Computed values

| crystal | space group | case | theory | remark | result | experiment |
|---|---|---|---|---|---|---|
| Mg3P2O8 | Cmce | -1% biaxial strain in the (001) plane | r2SCAN meta-GGA | - | theoretical band gap 6.05 eV | - |
| ordered Hg0.5Mg0.5Se | R3m | - | HSE06@PBE | - | theoretical smallest direct gap 1.056 eV | - |
| YAl5As5Se | P1 | - | r2SCAN meta-GGA | - | density 4.786 g/cm³; mean distance to the nearest neighbour 2.597 Å; lattice constant a 6.593 Å; lattice constant b 6.596 Å; lattice constant c 6.618 Å; mean distance from the Y site to its 6 nearest neighbours 2.844 Å | - |
| AlAuLa | C2/m | - | DFT (PBEsol) | - | energy of formation -0.63 eV/atom | - |
| VPd3 | P63/mmc | - | SevenNet-0 (machine-learned potential) | without LO-TO splitting | top optical phonon 210 cm-1 | - |
| InCdBa | C2/m | - | WC | - | density of states within about 0.2 eV of the Fermi level 0.680 states/eV per atom | - |
| cubic BTO | Pm-3m | - | DFT-LDA | - | theoretical band gap 1.63 eV | band gap = 3.41 eV (thermal gap from high-temperature equilibrium conductivity (above 600 C), conductivity minimum vs PO2) |
| InTe2 | P-3m1 | +0.5% isotropic strain within the (10-10) plane | DFT (PBEsol) | - | density of states within about 0.2 eV of the Fermi level 0.547 states/eV per atom; mean Fermi velocity 7.983 10⁵ m/s; energy relative to the unstrained cell 0.356 meV/atom; mean in-plane stress, positive in tension 0.340 GPa | - |
| CoAg2Cu2 | I4/mmm | +2% biaxial strain in the (001) plane | mTASK | - | net moment 0.38 μB/atom | - |
| Tl3ZnNi4La2 | P-4m2 | - | vdW-DF | - | density of states within about 0.2 eV of the Fermi level 0.878 states/eV per atom | - |
| HfSn3O8 | C222 | - | r2SCAN meta-GGA | - | energy of formation -2.32 eV/atom | - |
| CoPtSr2Si2 | P-4m2 | -0.8% isotropic strain within the (001) plane | PBEsol+DMFT | - | largest lasting moment of a d shell in the paramagnet 0.202 μB; largest instantaneous moment of a d shell 1.384 μB; mass enhancement of the quasiparticles 1.175 | - |
| Al6Ag2NiMo | Amm2 | - | DFT (PBEsol) | - | energy of formation -0.14 eV/atom | - |
| GaMnCo2 | P4/mmm | initial structure: P4/mmm, variant 1 | DFT (PBEsol) | - | density of states within about 0.2 eV of the Fermi level 0.696 states/eV per atom; mean Fermi velocity 2.445 10⁵ m/s; spin polarisation near the Fermi level 80.69 %; shear modulus (Hill average) 95.29 GPa; Young's modulus (Hill average) 248.6 GPa; elastic constant C11 281.9 GPa | - |
| VMn3Ag3S8 | R-3m | - | PET-OMat-S (machine-learned potential) | - | lowest optical phonon at the zone centre (negative if imaginary) 32.67 cm⁻¹ | - |
| Lu3O4Br | P4/mmm | - | PET-MAD-S 1.6 (machine-learned potential) | without LO-TO splitting | top optical phonon 581 cm-1 | - |